First-principles data

Crystal & Symmetry & Case & Method & Remark & Result \\
\hline
orthorhombic WSiGe & Cmmm & - & PET-OMat-S (machine-learned potential) & - & volume 14.5 Å³ per atom \\
VOF3 & - & neutral O vacancy in a sheet, 40-atom cell & GGA-PBEsol & doubtful & electron affinity 6.35 eV \\
tetragonal NpOSe & P4/nmm & neutral selenium vacancy (V_Se), 24-atom cell & PBEsol+SOC & doubtful & density of states within about 0.4 eV of the Fermi level 1.578 states/eV per atom \\
rhombohedral MgCoO3 (magnesium cobalt oxide) & R-3 & (0001) surface plane, 9.0 Å film & HSE & - & electron affinity 6.75 eV \\